Computed values

compound, symmetry, system, functional, remark, surface energy γ [J m⁻²]
Na2MgSnSi4O12, C2, (11-1) surface, r2SCAN, may be polar, 1.21
Pd₃Pb₃Bi₄(041) surface, "Cmcm, orthorhombic", -, r2SCAN, -, 0.52